Simulation summary

At the r²SCAN level, the C-C pair (C_{O}–C_{O}) in polar orthorhombic HfO2 (Pca21) (charge +1, at a 4-fold site of O, C1 symmetry) shows a length of the defect's C-C bond of 1.312 Å and a total spin magnetic moment of 1 μB.